DFT results

[DFT (PBEsol)] ordered InBr0.5Cl0.5, nanosheet (remark: doubtful): electron affinity = 2.6 eV
[PET-MAD-S 1.6+D3(BJ) (machine-learned potential)] ordered WS1.5Se0.5 [#10], nanosheet, layer number N = 1: cleavage energy = 0.5 J/m²
[HSE06@PBE] BiTlSeTe(11-20) slab [#160], 8.7 Å thick layer: calculated smallest direct gap = 1.510 eV
[r2SCAN meta-GGA] dhcp Co(0001) slab, 9.9 Å thick layer (remark: doubtful: it includes the strain energy of another functional's geometry): surface energy = 2.3 J/m² [experiment: Co (Fm-3m): mean surface energy 1.95 J/m² (solid at melting point)]
[DFT (PBEsol)] VO2(R): density of states within about 0.4 eV of the Fermi level = 0.537 states/eV per atom, spin polarisation near the Fermi level = 71.43 %, largest spin moment on one atom = 1.016 μB
[HSE06@PBE] alpha-GaLiO2(11-20) slab [#166], 8.7 Å thick layer: electron affinity = 3.0 eV
[optB88-vdW] HfSn2Se6 [C2/m], sheet, 2 layers: electron affinity = 5.8 eV
[SCAN] MgNaBO3 [#15], neutral point defect V_Na, 36-site supercell, all Δμ = 0 relative to the elemental phases (remark: doubtful: it includes the strain energy of another functional's geometry): formation energy = 4.0 eV
[r2SCAN meta-GGA] MoPt2 [Immm], neutral Pt-on-Mo antisite, 27-atom cell: density of states within about 0.4 eV of the Fermi level = 0.653 states/eV per atom
[DFT-LDA] Li4GeS2O2 [#63] (remark: doubtful): hole mass (harmonic mean over directions) = 0.952 m_e
[PET-OMAD-S (machine-learned potential)] AlB2P2As(11-20) slab [#156], 3.5 Å thick layer: surface energy = 0.9 J/m²
[r2SCAN meta-GGA] rock-salt NbC(001) slab [#225], 6.7 Å thick layer: density of states within about 0.2 eV of the Fermi level = 0.369 states/eV per atom